Computed values

[r²SCAN] V2TiC in Cmcm, #63, isolated Se solute atom: enthalpy of solution of Se substituting for C = -1.16 eV, solution energy of Se on the C site at saturation = 1.26 eV, change in supercell volume on replacing one carbon atom with selenium = 12.1 Å3
[r²SCAN] TiHf2C3 in P-3m1, #164, isolated Se solute atom: enthalpy of solution of Se substituting for C = -0.27 eV, solution energy of Se on the C site at saturation = 1.62 eV, change in supercell volume on replacing one carbon atom with selenium = 14.0 Å3